Task: estimate the binary-encounter-Bethe (BEB) theory on Hartree-Fock orbitals with an ωB97M-V threshold result for gaseous W(CO)4(NMe3) (name: tetracarbonyl(trimethylamine)tungsten) (remark: not checked against measurements).
Answer: σ_ion (total, electron impact, 50 eV) 23.7 Å², σ_ion (total, electron impact, 70 eV) 25.8 Å², σ_ion (total, electron impact, 100 eV) 25.8 Å², σ_ion (total, electron impact, 200 eV) 21.3 Å², σ_ion (total, electron impact, 500 eV) 12.9 Å² and σ_ion (total, electron impact, 1000 eV) 7.94 Å²